First-principles data

compound  symmetry  functional  remark  enthalpy of mixing ΔH<sub>mix</sub> from the Amm2 end members In<sub>3</sub>Ga<sub>5</sub>As<sub>8</sub> and In<sub>3</sub>Al<sub>5</sub>As<sub>8</sub> [meV/atom]
In<sub>3</sub>Al<sub>4</sub>GaAs<sub>8</sub>  Amm2, no. 38  HSE03  doubtful: it includes the strain energy of another functional's geometry  -0.333